amorphous SiO2 with 4.1 OH/nm², reaction O-H* + HfCp(OMe)3 → O-Hf(C5H5)(OMe)2* + MeOH (HfCp(OMe)3 = (cyclopentadienyl)trimethoxohafnium) at a full inhibitor layer of acetic acid (bound by AcOH + OH* → C2H3O2* + H2O; 3.4 per nm²), 1.45 nm² cell; r2SCAN+rVV10 (remark: one patch of a glass that a learned potential made; the slab has a lower form); transition-state H-O distance of the reacting pairs, shorter of the two 1.09 Å; larger reactive H-O separation at the transition state 1.35 Å; transition-state Hf-O distance of the reacting pairs, shorter of the two 2.19 Å; larger reactive Hf-O separation at the transition state 2.86 Å